Computed values

W7RuZr24N48(110) slab [Cm] by DFT-r2SCAN (remark: may be polar) => surface energy 1.77 J/m²
GaHfNi2 [Fm-3m] by revTPSS => calculated band gap 0.00 eV
CuKO2 [Cmcm] by G₀W₀@r²SCAN, before the exciton => calculated band gap by G0W0, before the exciton 3.26 eV
Pt2MgSr2 [Immm] by DFT-r2SCAN => shear modulus 30 GPa, Young's modulus 78 GPa